| formula | symmetry | system | method | remark | result |
|---|---|---|---|---|---|
| m-HfO2 | - | F substituting for O adjacent to Ba substituting for Hf (F_O–Ba_Hf), in its lowest form at each charge | DD-r2SCAN | not checked against measurements | minimum eigenvalue of the elastic dipole tensor P(q = -3), electron chemical potential at the VBM (positive for a defect that expands the host) 23.9 eV; intermediate principal value of the force dipole tensor (elastic dipole, positive for dilation of the crystal) in the -3 charge state, E_F at the valence band top 27.3 eV; elastic dipole tensor, max. principal value (q = -3, E_F at VBM, > 0 for expansion) 36.2 eV |
| HfZrO4 | Pc | W substituting for Hf adjacent to Al substituting for Zr (W_Hf–Al_Zr), an ordered alloy, in its lowest form at each charge | DD-r2SCAN | not checked against measurements | minimum eigenvalue of the elastic dipole tensor P(q = +1), electron chemical potential at the VBM (positive for a defect that expands the host) -21.8 eV; intermediate principal value of the force dipole tensor (elastic dipole, positive for dilation of the crystal) in the +1 charge state, E_F at the valence band top -13.8 eV; elastic dipole tensor, max. principal value (q = +1, E_F at VBM, > 0 for expansion) -0.3 eV |